Computed values

Mg4Se3S (space group Pmn2_1), Cr_Mg, 2a site at (0, 0.15, 0) by r2SCAN+rVV10 with HSE06 band edges -> (+1/+2) thermodynamic transition level above the valence band edge 0.34 eV, (+1/+2) thermodynamic transition level below the conduction band edge 3.52 eV, (0/+1) thermodynamic transition level above the valence band edge 1.38 eV, (0/+1) thermodynamic transition level below the conduction band edge 2.48 eV, (-1/0) thermodynamic transition level above the valence band edge 2.96 eV, (-1/0) thermodynamic transition level below the conduction band edge 0.90 eV
Pb2B2O5 (space group P1), V_O, 1a site at (0.9, 0.43, 0.41) by r2SCAN with HSE06 band edges (remark: further charges may be stable) -> (0/+2) thermodynamic transition level above the valence band edge 2.45 eV, (0/+2) thermodynamic transition level below the conduction band edge 1.31 eV, (-1/0) thermodynamic transition level above the valence band edge 3.31 eV, (-1/0) thermodynamic transition level below the conduction band edge 0.45 eV, (-2/-1) thermodynamic transition level above the valence band edge 3.32 eV, (-2/-1) thermodynamic transition level below the conduction band edge 0.45 eV
GaPSeS3 (space group P1), Mg_Ga by DD-RSH-CAM (remark: further charges may be stable) -> (-1/0) thermodynamic transition level above the valence band edge 0.73 eV, (-1/0) thermodynamic transition level below the conduction band edge 2.94 eV
CdGa4As4S (space group R3m), Ga_Cd by DFT-HSE06 -> (0/+1) thermodynamic transition level above the valence band edge 1.24 eV, (0/+1) thermodynamic transition level below the conduction band edge 0.00 eV
4H-silicon carbide, Cl_C–V_C complex by DFT-r2SCAN (remark: Cl_C–v_C(+1) has rearranged away from the named sites) -> (+1/+2) thermodynamic transition level above the valence band edge 0.95 eV
Sr2P6O17 (space group P2_1), V_O, 2a site at (0.46, 0.52, 0.56) by DFT-HSE06 (remark: further charges may be stable) -> (0/+2) thermodynamic transition level above the valence band edge 2.67 eV, (0/+2) thermodynamic transition level below the conduction band edge 4.82 eV
Mg3TeO6 (space group R-3), Te vacancy, site 3b at 0 0 0.5 by r2SCAN with HSE06 band edges -> (+3/+4) thermodynamic transition level above the valence band edge 0.05 eV, (+3/+4) thermodynamic transition level below the conduction band edge 5.05 eV, (+2/+3) thermodynamic transition level above the valence band edge 1.37 eV, (+2/+3) thermodynamic transition level below the conduction band edge 3.73 eV, (+1/+2) thermodynamic transition level above the valence band edge 2.15 eV, (+1/+2) thermodynamic transition level below the conduction band edge 2.95 eV
AuAsO4 (space group #15), Ce dopant on an Au site by DD-RSH-CAM -> (-2/-1) thermodynamic transition level above the valence band edge 4.68 eV, (-2/-1) thermodynamic transition level below the conduction band edge 0.97 eV
double perovskite Cs2NaErCl6, V_Cl by DFT-HSE06 (remark: 4f levels left out) -> (0/+1) thermodynamic transition level above the valence band edge 5.09 eV, (0/+1) thermodynamic transition level below the conduction band edge 1.62 eV, (-1/0) thermodynamic transition level above the valence band edge 5.97 eV, (-1/0) thermodynamic transition level below the conduction band edge 0.74 eV
Ag2HgSiS4 (space group I-42m), P on Si's site by r2SCAN with HSE06 band edges -> (0/+1) thermodynamic transition level above the valence band edge 1.51 eV, (0/+1) thermodynamic transition level below the conduction band edge 0.02 eV
BaAgSb (space group P6_3/mmc), Te_Sb by r2SCAN+rVV10 with HSE06 band edges -> (0/+1) thermodynamic transition level above the valence band edge 0.49 eV, (0/+1) thermodynamic transition level below the conduction band edge 0.01 eV
scheelite-type scandium vanadate (space group I4_1/a), Zr_Sc by r2SCAN with HSE06 band edges (remark: further charges may be stable) -> (0/+1) thermodynamic transition level above the valence band edge 3.23 eV, (0/+1) thermodynamic transition level below the conduction band edge 0.75 eV
Bi2S6O21 (space group P-1), F_O, 2i Wyckoff site with reduced coordinates (0.26, 0.72, 0.44) by DD-RSH-CAM -> (-1/+1) thermodynamic transition level above the valence band edge 4.77 eV, (-1/+1) thermodynamic transition level below the conduction band edge 3.64 eV
BaZn3Sn4O12 (space group Im-3), K_Ba by r2SCAN with HSE06 band edges -> (-1/0) thermodynamic transition level above the valence band edge 0.78 eV, (-1/0) thermodynamic transition level below the conduction band edge 2.17 eV
gamma-yttrium pyrosilicate, P_Si by DD-RSH-CAM -> (-1/+1) thermodynamic transition level above the valence band edge 7.00 eV, (-1/+1) thermodynamic transition level below the conduction band edge 1.74 eV, (-3/-1) thermodynamic transition level above the valence band edge 8.09 eV, (-3/-1) thermodynamic transition level below the conduction band edge 0.65 eV
MgP2 (space group P4_32_12), H_i by DFT-HSE06 -> (-1/+1) thermodynamic transition level above the valence band edge 1.32 eV, (-1/+1) thermodynamic transition level below the conduction band edge 0.84 eV